MnNiTe$_{2}$O$_{8}$ (P-3m1)
functional: HSE06
remark: doubtful: the run may have ended in a false, metastable or unconverged electronic or spin state
magnetization M: 0.2 Bohr magnetons per atom

ScTi2As (Cmcm)
functional: WC
magnetization M: 0.2 Bohr magnetons per atom